First-principles data

Q: What does HISS+SOC give for Pb2Sn2S3Se (space group R-3m) (remark: doubtful: the gap is so narrow that the bands may be crossed or inverted)?
A: The calculated band gap is 0.1 eV.

Task: estimate the HSE result for Al3NPAs (space group Imm2) (under an applied pressure of 5 GPa).
Answer: calculated band gap 1.3 eV

Q: What does HSE12 give for Ir5Ni (space group P4/mmm)?
A: The calculated band gap is 0.0 eV.

Q: What does HSE give for AgGaSe2O8 (space group C2/m) (on the lattice of AgAlSe2O8)?
A: The calculated band gap is 3.3 eV.

Q: What does PBE0 give for MgCdHg2Se4 (space group I-42m) (uniaxial strain ∥ [100]: +1.6%, transverse dimensions constant)?
A: The calculated band gap is 1.6 eV.

Task: estimate the rev-vdW-DF2 result for PbGe3Sn2S2Se4 (space group Amm2).
Answer: calculated band gap 0.2 eV

Q: What does HSE give for Sn2Ge4SiC (space group Fmm2) (+2.4% uniaxial strain along [001])?
A: The calculated band gap is 0.0 eV.

Q: What does PBEsol+DMFT give for Co2NbSi2 (space group Fmmm)?
A: The calculated band gap is 0.0 eV.

Q: What does GW (G₀W₀@LDA) give for rock salt CaSe?
A: The calculated band gap is 3.2 eV.
When it is measured, the band gap is 3.85 eV (NaCl type, single crystal, 2 K, indirect, X conduction band to Gamma valence band).

Q: What does DFT-LDA give for Ag2CdSiSeTe3 (space group Cm) (-1.2% biaxial strain in the (100) plane) (remark: doubtful: the gap is so narrow that the bands may be crossed or inverted)?
A: The calculated band gap is 0.1 eV.

Task: estimate the DFT-LDA result for CaYS2 (space group P4/mmm).
Answer: calculated band gap 0.0 eV

Q: What does r²SCAN give for wurtzite CdS (space group P63mc) (+1.5% biaxial strain in the (0001) plane)?
A: The calculated band gap is 1.6 eV.
In experiments on unstrained CdS (P63mc), the band gap is 2.42 eV (bulk).